Simulation summary

| Crystal | System | Functional | Remark | Result |
|---|---|---|---|---|
| V_O defect in amorphous In-Y oxide, In/Y = 5/1 | averaged over sites | HSE06 | a learned potential made the glass; probably too shallow; leaves out levels buried in the valence band, so may be too shallow; some of its traps are shallow in r2SCAN, and may ionise in a larger cell | position of the filled Kohn-Sham defect state relative to the CBM, q = 0 -0.94 eV |
| an O vacancy holding one H in amorphous Ga-Sn oxide (Ga:Sn = 1:1) | mean over sites | HSE06 (relaxed in HSE06) | a learned potential made the glass; not checked against measurements; leaves out levels buried in the valence band, so may be too shallow; some of its traps are shallow in r2SCAN, and may ionise in a larger cell | position of the filled Kohn-Sham defect state relative to the CBM, q = -1 -0.99 eV |